{"formula": "perovskite SrTiO3 with 1 Mg for Ti and 1 W for Ti in 4 formula units", "case": "lowest arrangement found, stress-free, space group P-1", "xc": "r2SCAN+rVV10", "remark": "not checked against measurements; its symmetry isn't settled", "average distance from W to its bonded neighbors [Å]": 1.912, "min. W bond length [Å]": 1.896, "effective co-ordination number of tungsten": 6, "maximum W displacement from the ideal position [Å]": 0.00, "maximum O displacement from the ideal position [Å]": 0.31}